Computed values

rev-vdW-DF2 run on CH2CHCHCH2* on Rh(100), lateral cell area: 1.16 nm² (remark: at best metastable in rev-vdW-DF2; a forced packing, past saturation) finished: mean adsorption energy per adsorbate (negative if bound) (4.3 per nm²) = -1.54 eV
r2SCAN+rVV10//rev-vdW-DF2 run on an adlayer of AlCl on Al/Cu-terminated η2-CuAl(001) (axes b < c < a), 1.23 nm² cell (remark: not checked against measurements) finished: mean adsorption energy per adsorbate (negative if bound) (0.8 per nm²) = -2.16 eV, mean adsorption energy per adsorbate (negative if bound) (1.6 per nm²) = -2.48 eV, mean adsorption energy per adsorbate (negative if bound) (2.4 per nm²) = -2.49 eV, mean adsorption energy per adsorbate (negative if bound) (3.2 per nm²) = -2.52 eV, mean adsorption energy per adsorbate (negative if bound) (4.1 per nm²) = -2.53 eV, mean adsorption energy per adsorbate (negative if bound) (5.7 per nm²) = -2.50 eV
optB88-vdW//rev-vdW-DF2 run on CO/θ-CuAl2(101) (Al/Cu-terminated), lateral cell area: 1.41 nm² (remark: not checked against measurements; the surface itself rearranges; at best metastable in rev-vdW-DF2) finished: mean adsorption energy per adsorbate (negative if bound) (14.9 per nm²) = -0.60 eV